DFT results

hexagonal close-packed Ni, Au<sub>Ni</sub> defect, 1 in every 36 substituted by DFT-PBEsol (remark: doubtful) → total spin moment per cell 22.5 μB
Li<sub>2</sub>SiTeO<sub>6</sub> [R3, No. 146], neutral V<sub>Si</sub> defect, supercell of 70 atoms by PBE0-1/3 → calculated highest occupied to lowest unoccupied eigenvalue gap 0.000 eV, total spin moment per cell 4 μB, largest on-site spin moment 0.743 μB
MgCd<sub>4</sub>Se<sub>2</sub>Te<sub>3</sub> [R3m, No. 160] by BEEF-vdW → calculated lowest direct bandgap 0.449 eV
(11-20)-oriented Fe<sub>3</sub>Co<sub>2</sub>Ni surface [P3m1, No. 156], 4.9 Å thick film by PET-OMat-S (machine-learned potential) (remark: not the ground state) → E<sub>surf</sub> 2.4 J/m2